Simulation summary

| Compound | Case | Method | Remark | Defect charge q stable over the whole GaAs bandgap [e] |
|---|---|---|---|---|
| O_i in the interface region of Al2O3 on Ga-terminated GaAs(001) | 1.4 Å into the amorphous Al2O3 from interface 2, the lower cation-terminated (001) face of GaAs against Al2O3, bonded to 1 Al + 1 O at charge 0, bonded to 1 Al + 1 Ga at charge -2 | HSE06 | one site in one model; shallow levels aren't counted | -2 |